According to LDA on r2SCAN+rVV10 geometries, a free-standing (111) film of 5 cation layers cut from polar orthorhombic (Pca21) ZrO2 (polar axis c, 1×2 cell, with 1 × (OH⁻ added on the positive face and H⁺ added on the negative face) per 92 Å² cell) (remark: not checked against measurements) has a parent-crystal ΔE vs. bulk monoclinic (P21/c) of 40.1 meV per cation.
According to LDA on r2SCAN+rVV10 geometries, an unsupported (111) nanosheet comprising 6 cationic layers of orthorhombic Pca21-HfO2 (bulk P ∥ c, clean slab) (remark: not checked against measurements) has a parent-crystal ΔE vs. bulk monoclinic (P21/c) of 48.6 meV per cation and a vacuum level step across the film (positive-polarization side minus negative-polarization side) of -2.46 eV.
At the PBEsol on r2SCAN+rVV10 geometries level, an unsupported (111) nanosheet comprising 3 cationic layers of orthorhombic Pca21-Hf0.5Zr0.5O2 (polar c axis, layer-by-layer Hf/Zr ordering, no adsorbates) (remark: not checked against measurements) shows a parent-crystal ΔE vs. bulk monoclinic (P21/c) of 55.2 meV per cation and a vacuum level step across the film (positive-polarization side minus negative-polarization side) of -0.80 eV.